[r²SCAN] scandium rhodium silicide ScRh3Si7 [#167], (11-23) slab, Si termination above Si and 2 Si: work function = 4.7 eV
[r²SCAN] YRu3B2 [P6/mmm], (11-20) surface, ending in 2 Ru over YRuB2 and, on the other side, ending in YRuB2 over 2 Ru: mean surface energy = 2.50 J/m², mean tensile surface stress averaged over directions = 1.1 N/m
[r²SCAN] Ti4CN3 [#221], single iridium impurity atom (remark: it replaces Ti): heat of solution at saturation = 4.14 eV, change of volume = 1.5 Å³ per solute atom
[r²SCAN] TaN [P-62m], (11-20) surface, ending in 3 Ta over N: work function = 4.3 eV [observed: TaN (phase not stated): work function 4.3 eV (film, approximate, gate metal)]
[HSE06] gamma-tellurium dioxide [#19], Te self-interstitial: transition level above valence band (+4/+2) = 1.66 eV, transition level below conduction band (+4/+2) = 2.59 eV, transition level above valence band (+2/0) = 2.48 eV, transition level below conduction band (+2/0) = 1.77 eV, transition level above valence band (0/-2) = 3.15 eV, transition level below conduction band (0/-2) = 1.09 eV
[r2SCAN+rVV10] stannite Ag2CdGeSe4 [#121], small electron polaron (remark: no self-trapped carrier was found): trapping energy = 0.00 eV
[r²SCAN] Sr2Bi2O2Se3 [#12], (001) slab, a half-occupied layer of Se termination above Bi, from the bulk band edges: electron affinity = 3.3 eV
[r2SCAN with HSE06 band edges] rock-salt MgS [Fm-3m], interstitial S, in the growth that favours it most: formation energy with Fermi level in mid gap = 2.46 eV
[r²SCAN] silicon, substitutional Pt: transition level above valence band (+2/+1) = -0.06 eV, transition level above valence band (+1/0) = 0.27 eV, transition level above valence band (0/-1) = 0.63 eV [observed: Si (Fd-3m): defect level above the valence band 0.08 eV (single crystal, for Pt, double donor, substitutional, average of measurements, DLTS), defect level above the valence band 0.32 eV (for Pt, donor), defect level above the valence band 0.42 eV (for Pt, acceptor)]
[HSE06] spinel magnesium orthogermanate, F at the O position: transition level above valence band (+1/0) = 4.10 eV, transition level below conduction band (+1/0) = 1.12 eV, transition level above valence band (0/-1) = 4.61 eV, transition level below conduction band (0/-1) = 0.61 eV
[r²SCAN] cubic perovskite CsYbF3, (111) slab, CsF3 termination above Yb: work function = 2.8 eV
[r²SCAN] Ti4O3N [Pm-3m], (210) surface, ending in half a plane of Ti2O2 over Ti2ON: work function = 3.1 eV
[r2SCAN with HSE06 band edges] MgSO4·H2O [#15], N at the O position, Wyckoff site 8f, x = 0.2, y = 0.48, z = 0.85 (remark: further charges may be stable): zero phonon line (electron capture at charge 0) = 5.09 eV, relaxation energy (electron capture at charge 0) = 2.15 eV, mean phonon energy (electron capture at charge 0) = 114 meV, lower bound on the Huang Rhys factor (electron capture at charge 0) = 18.8, classical barrier to nonradiative capture (electron capture at charge 0) = 1.01 eV, emission peak if radiative (electron capture at charge 0) = 2.94 eV
[r2SCAN+rVV10 with HSE06 band edges] 4H-tin disulfide, P at the S position, 2a site at (0, 0, 0.12) (remark: further charges may be stable): transition level above valence band (+3/0) = 1.19 eV, transition level below conduction band (+3/0) = 0.96 eV, transition level above valence band (0/-1) = 1.20 eV, transition level below conduction band (0/-1) = 0.95 eV
[r²SCAN] FeAsS [P21/c], (001) surface, ending in As over S: work function = 5.0 eV
[HSE06] gallium phosphide, complex of Te at the P position and interstitial H (remark: Te_P–H_i(+2) is lower with its parts further apart): net spin moment (charge +2) = 0 μB
[r2SCAN+rVV10 with HSE06 band edges] MgSnAsP [I212121], O on As's site, in the growth that favours it most: formation energy with Fermi level in mid gap = 2.80 eV
[r²SCAN] calcium zinc germanide CaZnGe [#194], single arsenic impurity atom (remark: it replaces Ge): heat of solution at saturation = 0.54 eV, change of volume = -1.5 Å³ per solute atom
[DD-RSH-CAM] tetragonal BaTiO3 [P4mm], Cu on Ti's site (remark: further charges may be stable; By its imaginary polar vibration the perfect crystal would distort at 0 K, and these numbers are for the undistorted form): transition level above valence band (-1/-2) = 1.07 eV, transition level below conduction band (-1/-2) = 3.27 eV, transition level above valence band (-2/-3) = 4.15 eV, transition level below conduction band (-2/-3) = 0.19 eV
[r²SCAN] silicon pyrophosphate [#176], pair of O_P and P_O antisite defects, charge: 0 (remark: ends as another defect, in which an exchanged atom lies far from the site that it was given): energy to exchange two nearby atoms = 16.24 eV
[r²SCAN] RuB2-type osmium diboride, (110) slab, B termination above Os: outer atoms move out from slab middle (B) = -0.07 Å
[r2SCAN+rVV10 with HSE06 band edges] praseodymium oxybromide [#129], Mg at the Pr position: unpaired electrons outside 4f shells (charge +1) = 0.00, unpaired electrons outside 4f shells (charge 0) = 1, unpaired electrons outside 4f shells (charge -1) = 0.00
[r2SCAN with HSE06 band edges] potassium lithium aluminum hydride K2LiAlH6 [#166], Dy at the Li position, host decomposition products as atomic reservoirs: formation energy with Fermi level at valence band top (charge +2) = -0.97 eV, formation energy with Fermi level at valence band top (charge +1) = 1.18 eV, formation energy with Fermi level at valence band top (charge 0) = 4.11 eV, formation energy with Fermi level at valence band top (charge -1) = 8.17 eV, formation energy with Fermi level at valence band top (charge -2) = 12.40 eV
[r2SCAN with HSE06 band edges] KBi2CuS4 [Cmc21], F on S's site, site 4a at 0 0.43 0.01, in the growth that favours it most: formation energy with Fermi level at valence band top (charge +1) = -0.12 eV, formation energy with Fermi level at valence band top (charge -1) = 2.59 eV, formation energy with Fermi level at valence band top (charge -2) = 3.94 eV, formation energy with Fermi level at valence band top (charge -3) = 5.10 eV